DFT results

formula  symmetry  system  functional  remark  result  experimental value
Zn15AlSc4Ca4  R3m, no. 160  -  r2SCAN meta-GGA  -  cell parameter a 10.68 Å; c-axis length 13.09 Å  -
A15 IrTi3  Pm-3n, no. 223  Rh substitutional on Ir, 1 in every 8 substituted  r2SCAN meta-GGA  -  cell parameter a 5.000 Å; average distance from the dopant site to its 12 nearest neighbors 2.804 Å; relative change in volume per atom 0.052 %  -
Al3MoTi2  -  film, in (100) orientation,, film thickness ~8 Å, plane indexed on the ordered lattice  GGA-PBEsol  -  cell parameter a 4.196 Å; lattice parameter b 10.83 Å; average nearest-neighbor distance 2.637 Å; vertical distance between the top and bottom atoms 6.178 Å  -
Al5Co2  R-3m, no. 166  -  GGA-PBEsol  -  cell parameter a 2.755 Å; c-axis length 43.80 Å; density 4.373 g/cm^3; average nearest-neighbor distance 2.527 Å; shortest interatomic distance d_min 2.426 Å  Al5Co2 (P63/mmc): density = 4.329 g/cm³ (X-ray)
Co4Ti3Ge4  Immm, no. 71  -  r2SCAN meta-GGA  -  cell parameter a 3.686 Å; lattice parameter b 6.498 Å; c-axis length 12.39 Å; density 7.494 g/cm^3; average nearest-neighbor distance 2.399 Å; average bond length from Ti to its 6 closest atoms 2.707 Å  -
CuCo2Ti3  P4/mmm, no. 123  -  GGA-PBEsol  -  cell parameter a 2.952 Å; c-axis length 8.990 Å; density 6.889 g/cm^3; average nearest-neighbor distance 2.555 Å; shortest interatomic distance d_min 2.541 Å  -
SnMo2S6  P3m1, no. 156  Fe substitutional on Mo (site 1 of 2), 1 in every 8 substituted  r²SCAN+rVV10  -  cell parameter a 3.322 Å; c-axis length 18.35 Å; average distance from the dopant site to its 6 nearest neighbors 2.397 Å; relative change in volume per atom -0.108 %  -
In4Ga4P7As  Cm  -  r2SCAN meta-GGA  -  cell parameter a 13.43 Å; lattice parameter b 4.034 Å; c-axis length 13.97 Å; lattice angle β of the conventional cell 100.0 degrees  -
AlZnY2  Amm2, no. 38  -  r2SCAN meta-GGA  -  cell parameter a 4.401 Å; lattice parameter b 3.826 Å; c-axis length 11.47 Å  -
In3Sc5N8  P4mm, no. 99  S substitutional on N (site 8 of 8), S doping level: 12.5%  r2SCAN meta-GGA  -  cell parameter a 3.245 Å; c-axis length 20.15 Å; average distance from the dopant site to its 6 nearest neighbors 2.724 Å; relative change in volume per atom 11.77 %  -
AlCoIrMg  F-43m, no. 216  -  r2SCAN meta-GGA  -  cell parameter a 5.945 Å  -
ZnCdTe2  R3m, no. 160  Al substitutional on Zn, 1 in every 7 substituted  r2SCAN meta-GGA  -  cell parameter a 4.497 Å; c-axis length 22.11 Å; average distance from the dopant site to its 4 nearest neighbors 2.700 Å; relative change in volume per atom 1.433 %  -
Ga2In2Se5Te  P1, no. 1  -  r²SCAN+D3(BJ)  -  cell parameter a 3.972 Å; lattice parameter b 6.886 Å; c-axis length 10.09 Å  -
AuO  I41/a, no. 88  -  r2SCAN meta-GGA  -  cell parameter a 6.821 Å; c-axis length 9.818 Å; density 12.39 g/cm^3; average nearest-neighbor distance 2.026 Å; shortest interatomic distance d_min 2.017 Å  -
B5PAs3Sb  R3m, no. 160  -  r2SCAN meta-GGA  -  cell parameter a 3.419 Å; c-axis length 41.92 Å  -
MoHfSi4  P4/mmm, no. 123  -  r2SCAN meta-GGA  -  cell parameter a 3.221 Å; c-axis length 8.436 Å  -
MgCu2SiS2Se2  Fmm2  -  r2SCAN meta-GGA  -  cell parameter a 7.813 Å; lattice parameter b 7.833 Å; c-axis length 10.54 Å  -
La4BiAsSe2  P2/m  -  r2SCAN meta-GGA  -  cell parameter a 7.642 Å; lattice parameter b 4.439 Å; c-axis length 7.737 Å  -
Sn5Pd  Fmmm, no. 69  Bi substitutional on Sn (site 1 of 3), 1 in every 20 substituted  GGA-PBEsol  -  cell parameter a 9.350 Å; lattice parameter b 9.383 Å; c-axis length 13.65 Å; average distance from the dopant site to its 10 nearest neighbors 3.271 Å; relative change in volume per atom 1.115 %  -
Al2InP3  P3m1, no. 156  -  r2SCAN meta-GGA  -  cell parameter a 3.962 Å; c-axis length 19.60 Å  -
GaSr2BaO4F  I4/mcm, no. 140  Pb substitutional on Ga, 1 in every 4 substituted  r2SCAN meta-GGA  -  cell parameter a 6.936 Å; c-axis length 11.71 Å; average distance from the dopant site to its 4 nearest neighbors 2.151 Å; relative change in volume per atom 3.476 %  -
PdSr2O4  Pbam, no. 55  -  r2SCAN meta-GGA  -  cell parameter a 6.094 Å; lattice parameter b 9.836 Å; c-axis length 3.311 Å  -
Nb5Ge2Sb  I4/mcm  -  r2SCAN meta-GGA  -  cell parameter a 6.813 Å; c-axis length 12.14 Å  -
Al4CO4  Cmc21, no. 36  Se substitutional on C, 1 in every 6 substituted  HSE06 hybrid DFT  -  cell parameter a 5.666 Å; lattice parameter b 8.763 Å; c-axis length 9.386 Å; average distance from the dopant site to its 4 nearest neighbors 2.408 Å; relative change in volume per atom 4.458 %  -
ZrTaMo2S8  P-6m2  Se substituting for S (site 1 of 4), 1 in 32  r²SCAN+D3(BJ)  -  cell parameter a 3.304 Å; c-axis length 24.63 Å; average distance from the dopant site to its 3 nearest neighbors 2.643 Å; relative change in volume per atom 0.439 %  -
IrCo8  I4/mmm  -  GGA-PBEsol  -  cell parameter a 7.470 Å; c-axis length 3.516 Å; density 11.23 g/cm^3; average nearest-neighbor distance 2.433 Å; shortest interatomic distance d_min 2.420 Å  -
HgCd3Se2Te2  Amm2, no. 38  In substitutional on Cd (site 1 of 2), In doping level: 8.33%  r2SCAN meta-GGA  -  cell parameter a 4.545 Å; lattice parameter b 8.981 Å; c-axis length 12.71 Å; average distance from the dopant site to its 4 nearest neighbors 2.752 Å; relative change in volume per atom 1.083 %  -
Ba2AgZn3In4  C222  Ga substituting for In (site 2 of 3), 1 in 12  GGA-PBEsol  -  cell parameter a 6.655 Å; lattice parameter b 6.690 Å; c-axis length 11.12 Å; average distance from the dopant site to its 4 nearest neighbors 2.651 Å; relative change in volume per atom -0.971 %  -
Sr2AuGe3  Fmmm  Ga substituting for Ge (site 2 of 2), 1 in 12  r2SCAN meta-GGA  -  cell parameter a 8.666 Å; lattice parameter b 9.254 Å; c-axis length 15.00 Å; average distance from the dopant site to its 3 nearest neighbors 2.461 Å; relative change in volume per atom 0.089 %  -
Pt2SSe3  -  As substitutional on Se (site 2 of 2) in a sheet, 1 in every 12 substituted  r2SCAN meta-GGA  -  cell parameter a 6.367 Å; lattice parameter b 7.338 Å; vertical distance between the top and bottom atoms 2.762 Å; average distance from the dopant site to its 3 nearest neighbors 2.445 Å; relative change in area per atom 0.785 %  -
3R-InSe  -  Al substitutional on In (site 2 of 2), Al doping level: 12.5%  HSE06+D3  -  cell parameter a 3.990 Å; c-axis length 25.65 Å; average distance from the dopant site to its 4 nearest neighbors 2.506 Å; relative change in volume per atom -1.964 %  -
Ga3AgAu4La2  C222, no. 21  Co substitutional on Au (site 2 of 3), 1 in every 12 substituted  r2SCAN meta-GGA  doubtful: the cells may differ in a second way, such as a distortion that only some of them made, so their differences needn't come from the stated change  cell parameter a 6.243 Å; lattice parameter b 6.437 Å; c-axis length 10.46 Å; average distance from the dopant site to its 4 nearest neighbors 2.440 Å; relative change in volume per atom -1.447 %  -